Calculations on a single arsenic vacancy near the interface of fully strained In0.5Al0.5As on (001)-oriented In0.5Ga0.5As (9.5 Å into the In0.5Ga0.5As from interface 2, at a site bonded to 2 Ga + 2 In) with HISS (remark: one site in one model; one charge is only metastable; the defect moves or rebonds away from this site; not converged with the cell's size; the same calculation in HSE06 missed its lab check) yield a Fermi level position above the In0.5Ga0.5As VBM where the stable charge state changes between -1 and -3 of 1.28 eV and a Fermi level position above the In0.5Ga0.5As VBM where the stable charge state changes between -2 and -3 of 1.14 eV.
With DFT (r2SCAN), we obtain for a regular As-As bond with added 2 H near the interface of Al2O3 on As-terminated In0.5Ga0.5As(001) (1.2 Å into the In0.5Ga0.5As from interface 2, the lower As-terminated (001) face of In0.5Ga0.5As against Al2O3) (remark: one site in one model; one charge is only metastable; the same calculation in HSE06 missed its lab check) a Fermi level position above the In0.5Ga0.5As VBM where the stable charge state changes between +1 and 0 of -0.69 eV.
With DFT (r2SCAN), we obtain for a single indium vacancy near the interface of fully strained In0.5Ga0.5As on (001)-oriented InP (8.1 Å into the In0.5Ga0.5As from interface 1, at a site bonded to 4 As) (remark: one site in one model; a metastable level in HSE06; the defect moves or rebonds away from this site; the same calculation in HSE06 missed its lab check) a Fermi level position above the In0.5Ga0.5As VBM where the stable charge state changes between +3 and +2 of 0.01 eV.